Simulation summary

Compound & System & Theory & Remark & A$_{iso}$(¹⁷O) [MHz] & ¹⁷O hyperfine principal value (smallest in magnitude) [MHz] & Oxygen-17 principal hyperfine parameter A of intermediate magnitude [MHz] & ¹⁷O hyperfine coupling A$_{zz}$ (largest-magnitude principal value) [MHz] \\
\hline
a-InZnO (In:Zn = 5:1) & O atom (neighbours In at 2.18 Å (which has 5 O), In at 2.19 Å (6 O), In at 2.25 Å (5 O), In at 2.42 Å (6 O); 3.49 Å from the defect) at an O vacancy (charge +1; the missing O was bonded to 1 In and 2 Zn; nearest metals Zn at 1.8 Å, In at 2.0 Å, Zn at 2.3 Å, In at 3.1 Å and In at 3.6 Å) & r2SCAN meta-GGA & not checked against measurements; a learned potential made the glass; it may ionize in a larger cell; this form is never the stable one in HSE06 & -35.2 & -25.6 & -25.7 & -54.2 \\